DFT results

Al₂CoRu (space group Fm3̄m) / PBEsol (remark: doubtful) / near-Fermi-level density of states (DOS, window half-width ≈ 0.2 eV) 0.524 states/eV per atom
Cl₉Rb₃Sb₂ (space group P321) / PET-OMAD-S (machine-learned potential) / lowest q = 0 optical phonon frequency ν_opt (minus sign if imaginary) -29.67 1/cm
Hf₂S₃Se (space group Imm2) / optB88-vdW (remark: doubtful: it includes the strain energy of another functional's geometry) / E_f -1.53 eV/atom
GePb₃SSe₇, two-dimensional structure / PBEsol / mean nearest-neighbour (NN) spacing 2.657 Å / unit-cell parameter a 3.799 Å / unit-cell parameter b 13.22 Å / ⟨dNN⟩ (Pb site, 6-fold coordination) 2.783 Å
AlCo₂Ga (space group P4/mmm) / PET-MAD-S 1.6 (machine-learned potential) / volume per atom 11.4 Å³/atom
Ge₃N₄ (space group I4̄3d) / PBEsol / volume per atom 11.5 Å³/atom
β-cristobalite O₂Si (space group Fd3̄m), +2.4% [001] uniaxial strain / Vashishta (force field) / E_strain 1.437 meV per atom / uniaxial normal stress (compression negative) 1.118 GPa
CoCu2 (space group I4/mmm), -1% biaxial strain in the (110) plane / PBEsol / near-Fermi-level density of states (DOS, window half-width ≈ 0.2 eV) 0.823 states/eV per atom / ⟨vF⟩ 3.551 10⁵ m/s / spin polarisation in the vicinity of the Fermi level -61.74 % / highest spin moment of any atom 1.586 μB / E_strain 1.417 meV per atom / average in-plane stress (tensile positive) -1.634 GPa
B₄Re (space group Immm) / PBE / near-Fermi-level density of states (DOS, window half-width ≈ 0.2 eV) 0.209 states/eV per atom
CdMgO₃Zn (space group P3m1) / PBE+D3(BJ) (remark: doubtful) / hole eff. mass (directional harmonic avg.) 1.087 m₀
InN₄Sc₃ (space group C2/m) / PBE / hole eff. mass (directional harmonic avg.) 0.598 m₀
CaNi2Si2 (space group I4/mmm) / PBE / near-Fermi-level density of states (DOS, window half-width ≈ 0.2 eV) 0.591 states/eV per atom / intraband plasma frequency ωp (isotropic average) 5.302 eV / ħω_p,ab 5.303 eV / bare c-axis plasma frequency ωp,c 5.300 eV / orientation-averaged ρλ product 9.607 10⁻¹⁶ Ω m² / bulk resistivity × MFP, basal plane 8.943 10⁻¹⁶ Ω m²
Ca (space group Fm3̄m), at a pressure of 8 GPa / PBE / elastic stiffness constant C44 23.86 GPa
NbN (space group P-62m) / r2SCAN / near-Fermi-level density of states (DOS, window half-width ≈ 0.2 eV) 0.125 states/eV per atom / E − E(WC-type) -5.04 meV per atom
CGe₅Si₂ (space group P3m1), (0001) biaxial strain, ε = +1% / LDA / volume per atom 19.2 Å³/atom
Cd2PI (space group P3m1) / LDA (remark: without LO-TO splitting) / top zone-centre optical mode 309 1/cm
S₃SeTeZn₅ (space group R3m) / MACE-MPA-0 (machine-learned potential) / lowest q = 0 optical phonon frequency ν_opt (minus sign if imaginary) 32.62 1/cm
Br₃Cl₃Cs₂Ge₂ (space group Cm), at a pressure of 0.5 GPa / GW (G0W0 from PBE) / theoretical direct band gap 1.261 eV
GeSi₁₄Sn (space group P4̄2m) / PBE / theoretical energy band gap 0.33 eV
PtSe₄Zr (space group P3̄m1), +1.6% equibiaxial strain in (0001), other strain components zero / GFN1-xTB (tight binding) (remark: doubtful: it relaxed to a cell whose proportions differ from the given one's by over 8%) / near-Fermi-level density of states (DOS, window half-width ≈ 0.2 eV) 0.380 states/eV per atom / E_strain 5.126 meV per atom / average in-plane stress (tensile positive) 2.329 GPa
NbTiO4 (space group P4/mmm), +1.6% uniaxial strain along [001], other dimensions held / LDA / near-Fermi-level density of states (DOS, window half-width ≈ 0.2 eV) 0.718 states/eV per atom / spin polarisation in the vicinity of the Fermi level 69.90 % / highest spin moment of any atom 0.445 μB
SnSi4C5 (space group Cm), +0.5% uniaxial strain along [010] / PBEsol / hole eff. mass (directional harmonic avg.) 0.625 m₀ / E_strain 0.321 meV per atom / uniaxial normal stress (compression negative) 1.873 GPa
matlockite-type BaFI, [110] axis strained by -2.25%, remaining dimensions unchanged / PBE / lowest q = 0 optical phonon frequency ν_opt (minus sign if imaginary) 57.70 1/cm / mean high-frequency relative permittivity 3.666 / zero-frequency electronic refractive index (directional average) 1.915
4H-SZn, P63mc starting geometry (form 2) / Stillinger-Weber (force field) / bulk modulus 80 GPa [experiment: SZn (sphalerite, F-43m): bulk modulus 77.1 GPa (298 K, adiabatic, from single-crystal constants)]